Computed values

trigonal Mg1 S2 Se2 Zn3 (P3m1) by revPBE → calculated smallest direct gap 1.580 eV
Cs2VPbCl6 (Fm-3m), on the lattice of Cs2VPbBr6 by LAK → calculated band gap 1.97 eV
orthorhombic Ca2 Cu1 (Pnma) by r2SCAN → density of states within about 0.4 eV of the Fermi level 0.715 states/eV per atom
orthorhombic ordered W0.5Mo0.5N (Pmm2), +1% biaxial strain in the (010) plane by LDA → lattice constant a 2.857 Å, lattice constant b 2.812 Å, lattice constant c 4.959 Å, density 12.83 g/cm³, mean distance to the nearest neighbour 2.155 Å, shortest distance from N to its first shell of neighbours 2.142 Å